Calculated properties

r²SCAN gives LuF<sub>3</sub> [Pm-3m] a mean Bader charge (Lu) of 2.39 e and a mean Bader charge (F) of -0.80 e.
r²SCAN predicts that YPt<sub>3</sub>As [I4mm] has a mean Bader charge (Y) of 1.89 e, a mean Bader charge (Pt) of -0.67 e and a mean Bader charge (As) of 0.11 e.
r²SCAN gives CuInHfS<sub>3</sub> [P2<sub>1</sub>/m] a mean Bader charge (Cu) of 0.44 e, a mean Bader charge (In) of 0.76 e, a mean Bader charge (Hf) of 2.20 e and a mean Bader charge (S) of -1.13 e.
r²SCAN gives Ti<sub>5</sub>NbPt<sub>6</sub> [Cmmm] a mean Bader charge (Ti) of 1.40 e, a mean Bader charge (Nb) of 1.02 e and a mean Bader charge (Pt) of -1.34 e.
r²SCAN gives Eu<sub>2</sub>YbCoC<sub>4</sub> [C2/m] a mean Bader charge (Eu) of 1.39 e, a mean Bader charge (Yb) of 1.39 e, a mean Bader charge (Co) of -0.31 e and a mean Bader charge (C) of -0.97 e.
r²SCAN gives Rb2NbO2F3 [Pnma] a mean Bader charge (Rb) of 0.90 e, a mean Bader charge (Nb) of 2.90 e, a mean Bader charge (O) of -1.16 e and a mean Bader charge (F) of -0.80 e.
r²SCAN gives Ce2HfNbN5 [Cmc21] a mean Bader charge (Ce) of 1.87 e, a mean Bader charge (Hf) of 2.32 e, a mean Bader charge (Nb) of 2.28 e and a mean Bader charge (N) of -1.67 e.
r2SCAN+U predicts that Ca<sub>2</sub>CdNpO<sub>6</sub> [R3] has a mean Bader charge (Ca) of 1.60 e, a mean Bader charge (Cd) of 1.34 e, a mean Bader charge (Np) of 2.77 e and a mean Bader charge (O) of -1.22 e.
r2SCAN+rVV10 gives PtSbS<sub>4</sub> [C2/m] a mean Bader charge (Pt) of 0.52 e, a mean Bader charge (Sb) of 1.45 e and a mean Bader charge (S) of -0.49 e.
r²SCAN predicts that Pd<sub>9</sub>AgBi<sub>2</sub> [P4/mmm] has a mean Bader charge (Pd) of -0.18 e, a mean Bader charge (Ag) of 0.13 e and a mean Bader charge (Bi) of 0.72 e.
r2SCAN+rVV10 predicts that SrSnI<sub>4</sub> [C2/m] has a mean Bader charge (Sr) of 1.53 e, a mean Bader charge (Sn) of 0.98 e and a mean Bader charge (I) of -0.63 e.
r²SCAN gives La<sub>2</sub>RhPt [P2<sub>1</sub>/m] a mean Bader charge (La) of 1.40 e, a mean Bader charge (Rh) of -1.31 e and a mean Bader charge (Pt) of -1.50 e.
r²SCAN gives Cr<sub>2</sub>RhPt<sub>9</sub> [P4/mmm] a mean Bader charge (Cr) of 1.19 e, a mean Bader charge (Rh) of 0.28 e and a mean Bader charge (Pt) of -0.30 e.
r2SCAN+rVV10 gives C<sub>3</sub>H<sub>9</sub>Br<sub>3</sub>P<sub>2</sub> [P2<sub>1</sub>/c] a mean Bader charge (C) of -0.75 e, a mean Bader charge (H) of 0.09 e, a mean Bader charge (P) of 1.37 e and a mean Bader charge (Br) of -0.44 e.
r2SCAN+rVV10 predicts that Bi<sub>2</sub>OSe<sub>2</sub> [Cmc2<sub>1</sub>] has a mean Bader charge (Bi) of 1.44 e, a mean Bader charge (O) of -1.22 e and a mean Bader charge (Se) of -0.83 e.
r2SCAN+rVV10 predicts that C<sub>12</sub>H<sub>8</sub>N<sub>2</sub>O<sub>4</sub>Pd [P2<sub>1</sub>/c] has a mean Bader charge (N) of -1.29 e, a mean Bader charge (H) of 0.12 e, a mean Bader charge (Pd) of 0.89 e, a mean Bader charge (C) of 0.45 e and a mean Bader charge (O) of -1.18 e.